Calculated properties

r2SCAN+rVV10 run on cubic CdSe(110) on top of CuInTe2(110) finished: work of separation = 0.908 J/m², shortest distance across = 2.40 Å, interface dipole = 0.149 eV